Task: estimate the DFT (r2SCAN) result for Mo4ZrHf3Si4 [Pm].
Answer: density 9.388 g/cm³, mean distance to the nearest neighbour 2.583 Å, lattice constant a 6.947 Å, lattice constant b 3.493 Å, lattice constant c 8.184 Å and β of the conventional cell 90.01 °

Q: What does r²SCAN+SOC give for a neutral W-on-Ta antisite in TaNb2WC3 [R3m] (28-atom cell, from the pure elements) (remark: doubtful: it includes the strain energy of another functional's geometry)?
A: The formation energy is 0.89 eV.

Q: What does r²SCAN+rVV10 give for the Cd_{Sc} defect in TiSc3N4 [Pm-3m] (with 16.7% cadmium)?
A: The density of states within about 0.4 eV of the Fermi level is 0.169 states/eV per atom.

Task: estimate the DFT (PBEsol) result for the neutral V_{O} defect (site 2 of 3) in NiMnSc2O6 [P21/c] (periodic cell with 40 atoms) (remark: not the ground state; doubtful: the moment doesn't fit the electron count, so bands are partly filled on this k-mesh).
Answer: net spin moment of the cell 19.45 μB and largest spin moment on one atom 2.888 μB